rhombohedral barium titanium oxide in No. 160, vanadium on the Ti site / DFT (r2SCAN) / μ_V in the PAW sphere at defect charge state q = -2 2.15 Bohr magnetons
cubic strontium titanium oxide, vanadium on the Ti site / DFT (r2SCAN) / μ_V in the PAW sphere at defect charge state q = -2 1.94 Bohr magnetons